Mo2 Se6 Ta1 (#8); r2SCAN+rVV10 (remark: doubtful: it includes the strain energy of another functional's geometry); formation energy per atom -0.81 eV/atom
silver indium telluride (#122), Gd_Ag, 1 in 8; DFT-PBEsol (remark: doubtful); ΔE_sub -0.89 eV
Al7 Fe9 In5 (#1); hybrid DFT (HSE06) (remark: doubtful: it includes the strain energy of another functional's geometry); formation energy referenced to the C2/m phases of Fe₃Al₄ and Fe₃In₄ 60.06 meV per atom
In1 N1 Sc2 (#194), (101̄0) face, 11.2 Å film; DFT (LDA); calculated band gap 0.00 eV
Al1 Co6 Ta1 (#123); DFT-PBEsol; average DOS within approximately ±0.4 eV of the Fermi level 1.309 states/eV per atom; spin polarization near the Fermi level -45.90 %; largest on-site spin moment 1.316 μB; E_MAE (easy axis > 0) 0.003 meV per atom; volumetric magnetocrystalline anisotropy Kmc (positive for easy axis, negative for easy plane) 0.041 MJ/m³; orbital magnetic moment of the most magnetic element 0.053 μB
ordered W₀.₅Mo₀.₅Al₅ (#149); BEEF-vdW; average DOS within approximately ±0.4 eV of the Fermi level 0.190 states/eV per atom
Ba2 Bi2 Sn1 (#36), (100) face, 4.7 Å film; HISS; CBM depth below vacuum 2.61 eV
Hf4 Sc3 Zr4 (#71), (001) face, 17.4 Å film; hybrid DFT (HSE06); calculated band gap 0.00 eV
rock-salt PbTe (Fm-3m), Er substituting for Pb, 1 in 16; DFT-PBEsol (remark: doubtful); cell spin magnetic moment 2.435 μB; largest on-site spin moment 2.395 μB
Ag3 Au2 Pd2 (#12); PET-MAD-S 1.6 (machine-learned potential); volume per atom 16.7 Å3/atom
indium tantalate (#65); hybrid DFT (HSE06); calculated widest gap in the density of states around EF 4.150 eV; calculated highest occupied to lowest unoccupied eigenvalue gap 4.150 eV
Ag1 W7 (#65); DFT (r2SCAN); volume per atom 16.0 Å3/atom